DFT results

| Compound | Symmetry | System | Method | Remark | Result |
|---|---|---|---|---|---|
| diamond cubic elemental silicon | Fd3̄m | substitutional Zr (Zr_Si), charge q = 0, with off-site relaxation of Zr | DFT-HSE06 | from a small supercell, whose images affect the defect strongly | length of each of the 3 shortest Zr–Si contacts, counting neighbors of Zr and of its unrelaxed position 2.53 Å; Zr–Si bond-stretching force constant k (3 closest Si among the neighbours of Zr and of its original site) 9.9 eV/Å²; distance r(Zr–Si) to the 4th nearest Si (counting atoms neighbouring Zr or its site before relaxation) 2.87 Å; Zr–Si bond-stretching force constant (4th closest Si atom among the neighbours of Zr and of its original site) 3.4 eV/Å² |
| 4H-SiC | P63mc | Zr on C's site, 4H polytype, quasi-cubic (k) C site, charge +1, 1 unpaired electron, Zr relaxed off the site | DFT-PBEsol | from a small supercell, whose images affect the defect strongly | distance r(Zr–Si) to the 4th nearest Si (counting atoms neighbouring Zr or its site before relaxation) 2.66 Å; Zr–Si bond-stretching force constant (4th closest Si atom among the neighbours of Zr and of its original site) 6.1 eV/Å² |